DFT results

[r2SCAN] AgPt7 [Fm-3m], (110)-oriented surface: E_vac − EF = 5.17 eV
[r2SCAN] Zr2V3Si4 [Pnma], (021) surface: E_vac − EF = 4.21 eV
[r2SCAN+rVV10] CsCl-type CaPd [Pm-3m], (221) surface: E_vac − EF = 3.08 eV
[r2SCAN+rVV10] SnZrY [P4/nmm], (001)-oriented surface: E_vac − EF = 3.06 eV
[r2SCAN] AlRh6Ti5 [Immm], (121)-oriented surface: E_vac − EF = 4.02 eV
[r2SCAN] CoZr2Sc [Pnma], (001)-oriented surface, spin-paired calculation: E_vac − EF = 3.88 eV
[r2SCAN] TiCeGe [I4/mmm], (001)-oriented surface: E_vac − EF = 2.21 eV
[r2SCAN] In2CaP2 [P63/mmc], (10-10)-oriented surface: E_vac − EF = 3.42 eV
[PBEsol] GaNi8As2 [Immm], (110)-oriented surface, spin-paired calculation: E_vac − EF = 4.56 eV
[r2SCAN] Al3Co7 [C2/m], (100)-oriented surface: E_vac − EF = 4.40 eV
[r2SCAN] TiHf2N [Immm], (105)-oriented surface: E_vac − EF = 3.33 eV
[r2SCAN] Mo13V2 [P-1], (010)-oriented surface: E_vac − EF = 3.74 eV